Calculated properties

With PBEsol, we obtain for CaGe4O9 (space group C2) (+1% biaxial strain in the (010) plane) an effective mass of electrons of 0.34 m₀.
Calculations on orthorhombic H4PtSr (space group Immm, orthorhombic) (+2.25% shear strain between [001] and [100]) with r2SCAN yield an effective mass of electrons of 0.30 m₀.
With r2SCAN+D3(BJ), we obtain for triclinic C6H10N4O (space group P-1, triclinic) (remark: doubtful) an effective mass of electrons of 3.39 m₀.
With r2SCAN, we obtain for BaLaS2F (space group P4/nmm) an effective mass of electrons of 0.50 m₀.
Calculations on CaSnBr4 (space group C2/m) with LDA yield an effective mass of electrons of 0.51 m₀.
With rev-vdW-DF2, we obtain for triclinic F5N2P (space group P1, triclinic) (remark: doubtful) an effective mass of electrons of 3.14 m₀.
Calculations on orthorhombic Al3AsN2 (space group Cmc21, orthorhombic) with TM yield an effective mass of electrons of 0.34 m₀.
Calculations on monoclinic HfO5W (space group C2/m, monoclinic) (+1% uniaxial strain along [001]) with r2SCAN (remark: doubtful) yield an effective mass of electrons of 1.35 m₀.